| Crystal | System | Method | Remark | Shortest distance from the molecule's O to the surface's W [Å] | Height of the precursor's Mo above the undisturbed layer's top heavy atom [Å] | Net Bader charge of the adsorbed molecule [e] |
|---|---|---|---|---|---|---|
| bare W(110) | Mo(CO)6 adsorbed on a full inhibitor layer of trimethoxy(propyl)silane (bound by Si(nPr)(OMe)3 → SiC5H13O2* + CH2O* + ½ H2; 2.0 per nm²), less one molecule per cell,, 1.48 nm² cell | r2SCAN+rVV10 | the reference layer relaxed to a lower form | 2.26 | -0.1 | -0.22 |